Simulation summary

We ran DFT (r2SCAN) on an O atom (bonded to 1 In and 2 Zn; 3.83 Å from the defect) at interstitial H (charge -1; as a hydroxyl; nearest metals In at 2.5 Å, Zn at 2.6 Å, In at 2.6 Å, Ga at 2.8 Å and Zn at 2.8 Å) in amorphous phase of InGaZnO4 (3 K/ps quench) (remark: such values missed their lab check; a learned potential made the glass; it may ionize in a larger cell; metals trap two of the electrons, and in HSE06 such forms are almost never as stable as charge +1) and found that its nuclear quadrupole coupling constant C_Q of ¹⁷O is 4.20 MHz and its electric-field-gradient (EFG) asymmetry η is 0.04.